Compound  Space group  System  Method  Result
Hf5VC6  C2/m  -  PET-OMAD-S (machine-learned potential)  volume 12 Å³/atom
GaMn₆ZrSi₅  #187  -  PBEsol+DMFT  largest paramagnetic-state d-shell local moment at long times 1.466 μB; largest instantaneous d-shell magnetic moment 2.364 μB; quasiparticle mass enhancement 3.259
ordered PbS₀.₂₅Se₀.₅Te₀.₂₅  #74  Imma chemical order, 62% hetero-pairs  PBEsol  compression modulus 52 GPa
C₅H₅BO₄  #14  biaxially strained by +2.4% in the (001) plane, cell otherwise fixed  r2SCAN+D3(BJ)-ATM  mh* (harmonic average over directions) 2.678 m_0; energy difference ΔE with respect to the unstrained lattice 1.003 meV per atom; average of the two in-plane principal stresses (tension taken as positive) 0.650 GPa
Ru₂SrS₆  #162  -  HSE06  theoretical band gap Eg 0.6 eV
CuCo₃Mo₃  #160  -  SevenNet-0 (machine-learned potential)  compression modulus 171 GPa
TiMn₂S₄  #8  under biaxial strain of +0.8% in the (001) plane  WC  electronic density of states near the Fermi level (within about 0.2 eV) 0.608 states/eV per atom; spin polarisation of the electronic states near the Fermi level 1.26 %; largest atomic spin magnetic moment 4.232 μB
Ni₇Mo  #187  -  optB86b-vdW  electronic density of states near the Fermi level (within about 0.2 eV) 1.184 states/eV per atom
YLa₇O₁₂  #6  under biaxial strain of +0.8% in the (001) plane  SG4  theoretical minimum direct band gap 2.693 eV
BiVCl6  R-3  -  LDA  magnetization M 0.2 μB per atom
AuMgCa₂N  #123  -  SOGGA  volume 19 Å³/atom
Al₆Te₂Se₃S  #156  under biaxial strain of +1% in the (0001) plane  TM  electron band mass 0.47 m_0